r2SCAN+rVV10 predicts that HCl-covered Si(111)-(2×2) adatom–rest-atom reconstruction (2.0 HCl per nm², starting from the bare surface) (1.53 nm² supercell) (remark: a rebuilt layer, which a real surface needn't reach; this method missed its lab check on level shifts) has a shift of the vacuum level from the unmodified surface (against the potential deep in the slab) of 0.20 eV. HSE06//r2SCAN+rVV10 predicts that initially bare 4H-SiC(11-20), after adsorbing 3.7 O per nm² (1.07 nm² cell) (remark: a lower structure may exist; a rebuilt layer, which a real surface needn't reach; r2SCAN+rVV10 missed its lab check on level shifts) has a shift of the vacuum level from the unmodified surface (against the potential deep in the slab) of 0.13 eV. RPBE//r2SCAN+rVV10 predicts that hydroxylated m-ZrO2(001) (7.5 bridging OH/nm²) after adsorption of 3.7 HCl/nm² (1.07 nm² supercell) has a shift of the vacuum level from the unmodified surface (against the potential deep in the slab) of 1.32 eV. r2SCAN+rVV10 gives the (10-10) face of β-Si3N4 (4.5 NH2 + 4.5 NH per nm²) after adsorption of 3.0 HCl per nm² (1.32 nm² supercell) a shift of the vacuum level from the unmodified surface (against the potential deep in the slab) of 1.47 eV. rev-vdW-DF2//r2SCAN+rVV10 predicts that reconstructed NH2-bearing α-cristobalite SiO2(101) carrying 4.9 adsorbed HF per nm² (1.63 nm² supercell) (remark: the surface is metastable, as it has a lower form) has a shift of the vacuum level from the unmodified surface (against the potential deep in the slab) of -0.04 eV. r2SCAN+rVV10 predicts that hydroxylated α-Al2O3(0001) with 15.3 bridging OH/nm², after substitution of 5.1 OH/nm² by Br (1.37 nm² supercell) (remark: a rebuilt layer, which a real surface needn't reach) has a shift of the vacuum level from the unmodified surface (against the potential deep in the slab) of 2.79 eV. HSE06//r2SCAN+rVV10 predicts that 21.7 O per nm² adsorbed on fully Cl-capped Ge(111) (one Cl on every topmost Ge) (1.25 nm² supercell) (remark: a rebuilt layer, which a real surface needn't reach; r2SCAN+rVV10 missed its lab check on level shifts) has a shift of the vacuum level from the unmodified surface (against the potential deep in the slab) of -0.40 eV. RPBE//r2SCAN+rVV10 predicts that initially bare tetragonal SrTiO3(001), SrO-ended, after adsorbing 2.5 HF per nm² (1.21 nm² cell) has a shift of the vacuum level from the unmodified surface (against the potential deep in the slab) of 1.57 eV.